First-principles data

DFT-r2SCAN run on ordered BeZn0.5Cd0.5Se2 (space group Pc) finished: mean high-frequency relative permittivity = 6.025, zero-frequency electronic refractive index (directional average) = 2.454